| formula | space group | functional | result |
|---|---|---|---|
| NaIn4Pb3 | P-6m2, no. 187 | r²SCAN | formation energy from the elements -0.04 eV per atom |
| Cu2CdSiSe4 | I-4, no. 82 | r²SCAN | average volume per atom 22.5 Å³ per atom |
| DyPdBi | F-43m, no. 216 | PBEsol, quasi-harmonic to first order | average linear thermal expansion coefficient at 300 K (PBEsol) 11.0 ×10⁻⁶ K⁻¹; PBEsol mean coefficient of linear thermal expansion (CLTE) between 300 and 1000 K 11.3 ×10⁻⁶ K⁻¹; average Grüneisen parameter at 300 K (PBEsol) 1.77; PBEsol thermal pressure coefficient at 300 K 2.96 MPa/K |
| SrHCl | P4/nmm | r²SCAN | r2SCAN product of volumetric thermal expansion coefficient and isothermal bulk modulus at 300 K 2.54 MPa/K |